VCuGa in Cmcm, no spin; r2SCAN meta-GGA; enthalpy of formation: -0.1 eV per atom
perovskite MnVO3 in Pnma; r2SCAN meta-GGA; enthalpy of formation: -2.4 eV per atom